DFT results

At the r2SCAN+rVV10 level, double perovskite CrFeLa2O6 in R-3 shows a net spin moment of 0.20 Bohr magnetons per atom.
According to r2SCAN+rVV10, Nb4Ni2C in Fd-3m has a net spin moment of 0.00 Bohr magnetons per atom.